DFT results

Ag3Yb5 in Fmmm, calcium substituting for ytterbium (CaYb) (9-fold site), substituted fraction x = 1/20 by DFT-r2SCAN => mean density of states in a window of roughly ±0.4 eV centred on EF 0.562 states/eV per atom
PtTe in R-3m, tin substituting for tellurium (SnTe), substituted fraction x = 1/14 by rMS-RPBEl => mean density of states in a window of roughly ±0.4 eV centred on EF 0.438 states/eV per atom
BaGa2Ir in P63/mmc by DFT-PBEsol => mean density of states in a window of roughly ±0.4 eV centred on EF 0.702 states/eV per atom
YRh4Ga6 in P-6m2 by DFT-HSE06 => mean density of states in a window of roughly ±0.4 eV centred on EF 0.309 states/eV per atom
CuInPd2 in P4/mmm by HSE12s => mean density of states in a window of roughly ±0.4 eV centred on EF 0.211 states/eV per atom
Al2Pd in Fm-3m by DFT-PBEsol => mean density of states in a window of roughly ±0.4 eV centred on EF 0.395 states/eV per atom
Fe4NbTi in F-43m, neutral iron on the niobium site (FeNb), supercell of 24 atoms by DFT-PBEsol => mean density of states in a window of roughly ±0.4 eV centred on EF 1.291 states/eV per atom, spin polarization near EF -11.49 %, net magnetic moment of the simulation cell (spin only) 19.61 μ_B, highest spin moment of any atom 2.462 μ_B
In2PSb in P3m1 by DFT-HSE06 => mean density of states in a window of roughly ±0.4 eV centred on EF 0.037 states/eV per atom
Pd9TeY2 in P4/mmm, zirconium substituting for yttrium (ZrY), substituted fraction x = 1/4 by HISS => mean density of states in a window of roughly ±0.4 eV centred on EF 0.309 states/eV per atom
BaRuSbO6 in P312, neutral H interstitial, 27-atom cell by DFT-PBEsol => mean density of states in a window of roughly ±0.4 eV centred on EF 0.221 states/eV per atom, spin polarization near EF -36.09 %, net magnetic moment of the simulation cell (spin only) 7.999 μ_B, highest spin moment of any atom 1.798 μ_B
C2SeTeZr4 in P-6m2, tin substituting for zirconium (SnZr) (site 1 of 2), substituted fraction x = 1/16 by DFT-PBEsol => mean density of states in a window of roughly ±0.4 eV centred on EF 0.302 states/eV per atom
GaNi4Zr in F-43m, neutral gallium on the zirconium site (GaZr), supercell of 24 atoms by HISS => mean density of states in a window of roughly ±0.4 eV centred on EF 0.471 states/eV per atom
AgBa2Ge3Zn4 in P-4m2, indium substituting for silver (InAg), substituted fraction x = 1/4 by DFT-HSE06 => mean density of states in a window of roughly ±0.4 eV centred on EF 0.246 states/eV per atom
Al4CaIrSi2 in P4/mmm, neutral iridium on the aluminum site (IrAl), supercell of 32 atoms by OFR2 => mean density of states in a window of roughly ±0.4 eV centred on EF 0.269 states/eV per atom
Au12InSb3 in Fmm2 by DFT-HSE06 => mean density of states in a window of roughly ±0.4 eV centred on EF 0.251 states/eV per atom
Nb2Pt3 in C2/m, gold substituting for platinum (AuPt) (next to 8 Nb and 4 Pt), substituted fraction x = 1/21 by DFT-HSE06 => mean density of states in a window of roughly ±0.4 eV centred on EF 0.466 states/eV per atom
MoNb2TaW4 in Pmmm, zirconium substituting for niobium (ZrNb), substituted fraction x = 1/8 by DFT-r2SCAN => mean density of states in a window of roughly ±0.4 eV centred on EF 0.560 states/eV per atom
BiCaIn2 in P4/mmm by r²SCAN+D3(BJ) => mean density of states in a window of roughly ±0.4 eV centred on EF 0.420 states/eV per atom
L11 CuPt in R-3m, tin substituting for platinum (SnPt), 25% Sn doping by MS-B86bl => mean density of states in a window of roughly ±0.4 eV centred on EF 0.318 states/eV per atom
Ag2HgSe2SnTe2 in Fmm2 by DFT-PBEsol => mean density of states in a window of roughly ±0.4 eV centred on EF 0.170 states/eV per atom
Ge4Si5Sn3 in Cm, neutral tin vacancy (VSn) (next to 2 Ge and 2 Si), supercell of 24 atoms by TASK => mean density of states in a window of roughly ±0.4 eV centred on EF 0.156 states/eV per atom
Sr2MgZn in Fm-3m, Li substituting for Mg, 1 in 8 by DFT-PBEsol => mean density of states in a window of roughly ±0.4 eV centred on EF 0.801 states/eV per atom
GaPt6Y in P4/mmm, neutral platinum vacancy (VPt) (next to 8 Pt and 4 Y), supercell of 32 atoms by DFT-HSE06 => mean density of states in a window of roughly ±0.4 eV centred on EF 0.488 states/eV per atom
C3Hf5N3Zr in Amm2, neutral zirconium on the hafnium site (ZrHf) (next to 4 C and 2 N), supercell of 24 atoms by DFT-HSE06 => mean density of states in a window of roughly ±0.4 eV centred on EF 0.181 states/eV per atom
PdPt6Ru in P4/mmm, neutral platinum vacancy (VPt) (next to 2 Pd, 8 Pt and 2 Ru), supercell of 32 atoms by rev-vdW-DF2 => mean density of states in a window of roughly ±0.4 eV centred on EF 1.393 states/eV per atom
Hf4InC2As in P-6m2, neutral In interstitial, 32-atom cell by WC => mean density of states in a window of roughly ±0.4 eV centred on EF 0.271 states/eV per atom
AlC3Ta4 in P63/mmc, gold substituting for aluminum (AuAl), 25% Au doping by optB86b-vdW => mean density of states in a window of roughly ±0.4 eV centred on EF 0.320 states/eV per atom
ScGe2BiTe5 in R3m by MS-PBEl => mean density of states in a window of roughly ±0.4 eV centred on EF 0.214 states/eV per atom
β-zirconium monosilicide, gold substituting for silicon (AuSi), substituted fraction x = 1/12 by DFT-r2SCAN => mean density of states in a window of roughly ±0.4 eV centred on EF 0.385 states/eV per atom
Ta2Sn2S7Se in P3m1, neutral S-on-Sn antisite (site 2 of 2), 48-atom cell by TASK => mean density of states in a window of roughly ±0.4 eV centred on EF 0.278 states/eV per atom
Sr2MgIn2 in P4/mbm, Sn substituting for In, 1 in 12 by DFT-PBEsol => mean density of states in a window of roughly ±0.4 eV centred on EF 0.829 states/eV per atom
AgPd4Sr in F-43m, barium substituting for strontium (BaSr), substituted fraction x = 1/4 by DFT-HSE06 => mean density of states in a window of roughly ±0.4 eV centred on EF 0.463 states/eV per atom